According to SCAN, Mg6Sb3As (R-3m, #166) (remark: doubtful: the cell and its end members may not have kept one structure) has an energy of mixing from Mg3As2 and Mg3Sb2 in the Pn-3m structure of 5.874 meV/atom.